Within HSE06+BSE, γ-TeO2 [P2_12_12_1, No. 19] (uniaxially strained by -3.6% along [100], zero transverse strain) is found to have a real part of the complex refractive index at 589 nm with excitonic effects of 2.452. Experimentally, unstrained TeO2 (amorphous) has a refractive index of 2.2 (at 589 nm).
Within HSE06+BSE, TlF [P4/nmm, No. 129] (at 1 GPa) is found to have a real part of the complex refractive index at 589 nm with excitonic effects of 2.656. In the lab, TlF (Pbcm) at ambient pressure shows a refractive index of 2.055 (at 589 nm).
KCaBr3 [Cmcm, No. 63] was studied in HSE06+BSE, where its real part of the complex refractive index at 589 nm with excitonic effects equals 1.906.
Within HSE06+BSE, BaMgO2 [Pnma] is found to have a real part of the complex refractive index at 589 nm with excitonic effects of 2.030.
Within HSE06+BSE, LaInO3 [P2_1/m, No. 11] is found to have a real part of the complex refractive index at 589 nm with excitonic effects of 2.068.
CaHg3F8 [Pm-3m, No. 221] was studied in HSE06+BSE, where its real part of the complex refractive index at 589 nm with excitonic effects equals 1.841.
ordered Sn0.25Si0.75O2 [C2/m, No. 12] was studied in HSE06+BSE, where its real part of the complex refractive index at 589 nm with excitonic effects equals 1.855.
Ruddlesden-Popper Ba2SnO4 [I4/mmm, No. 139] (uniaxial strain ∥ [001]: +0.5%) was studied in G0W0+BSE, where its real part of the complex refractive index at 589 nm with excitonic effects equals 2.079.
ordered Ga0.25Al0.75N [P-43m, No. 215] ((001) biaxial strain, ε = -0.75%) was studied in G0W0+BSE, where its real part of the complex refractive index at 589 nm with excitonic effects equals 2.239.
Y2O2Se [P-3m1] (-1% uniaxial strain along [11-20]) was studied in HSE06+BSE, where its real part of the complex refractive index at 589 nm with excitonic effects equals 2.404.
graphane (CH) [P-3m1, No. 164] was studied in HSE06+BSE, where its real part of the complex refractive index at 589 nm with excitonic effects equals 1.966.
Within HSE06+BSE, HfSnO4 [Cmmm, No. 65] ((100) biaxial strain, ε = -1.5%) is found to have a real part of the complex refractive index at 589 nm with excitonic effects of 2.066.